Simulation summary

Task: estimate the rSCAN result for the cadmium gallium indium oxide Cd2GaIn3O8 (R-3m, no. 166) (remark: doubtful: it includes the strain energy of another functional's geometry).
Answer: ΔE_f -1.75 eV/atom

Q: What does PBEsol give for Ag2SeP (R-3m, no. 166) (at 5 GPa)?
A: The calculated VBM–CBM gap is 0.00 eV.